Within DFT-r2SCAN, Ca at infinite dilution in Ag9 Au17 Ca1 [Imm2] (remark: with the Ca on Ag) is found to have a dopant solution energy of -1.77 eV, an enthalpy of solution of the dopant at saturation of 0.70 eV, an impurity relaxation volume Ω_rel of 7.7 Å3 and a solute-vacancy binding energy of 0.29 eV.

Within DFT-r2SCAN, a dilute Cu solute in Ti16Ru15Cu [Fm-3m] is found to have a dopant solution energy of 0.21 eV, an impurity relaxation volume Ω_rel of -0.2 Å3 and a solute-vacancy binding energy of -0.01 eV.

Within DFT-r2SCAN, a dilute In solute in Ni11Ir24In [Pmmm] (remark: with the In on Ir) is found to have a dopant solution energy of 0.19 eV, an enthalpy of solution of the dopant at saturation of 0.61 eV, an impurity relaxation volume Ω_rel of 4.9 Å3 and a solute-vacancy binding energy of 0.15 eV.

Within DFT-r2SCAN, Ge at infinite dilution in ordered MoGe₀.₁₂₅Si₁.₈₇₅ [P4mm] is found to have a dopant solution energy of 0.15 eV, an enthalpy of solution of the dopant at saturation of 0.23 eV and an impurity relaxation volume Ω_rel of 2.5 Å3.

Within DFT-r2SCAN, Sb at infinite dilution in Ge15 Ni16 Sb1 [Pm] is found to have a dopant solution energy of 0.40 eV, an enthalpy of solution of the dopant at saturation of 0.61 eV, an impurity relaxation volume Ω_rel of 7.6 Å3 and a solute-vacancy binding energy of 0.47 eV.

Ir at infinite dilution in B16 Ir1 V15 [Pmm2] was studied in DFT-r2SCAN, where its dopant solution energy equals 0.61 eV, its enthalpy of solution of the dopant at saturation equals 0.95 eV, its impurity relaxation volume Ω_rel equals 1.8 Å3 and its solute-vacancy binding energy equals 1.16 eV.